Within r²SCAN, Sr$_{3}$Co$_{2}$N$_{3}$ (I4/mmm) is found to have a formation energy per atom of -0.66 eV per atom. Within r²SCAN, Ta2W2Co3 (P6/mmm) is found to have a volume per atom of 13.8 Å3/atom. Within r²SCAN+rVV10, Ba$_{3}$Tb$_{2}$O$_{5}$I$_{2}$ (I4/mmm) is found to have a formation energy per atom of -3.14 eV per atom. Within PBE, lambda-manganese(IV) oxide is found to have a formation energy per atom of -1.62 eV per atom. As measured, MnO2 (phase not stated) has a formation enthalpy of -124.5 kcal/mol, or -1.8 eV/atom (298 K, crystalline).